## Ta diffusing along a symmetric Σ5 (210)[001] tilt boundary in BCC molybdenum
r2SCAN meta-GGA results
remark: this method missed its lab check
migration barrier of the Ta interstitial or interstitialcy (along [001]): 1.33 eV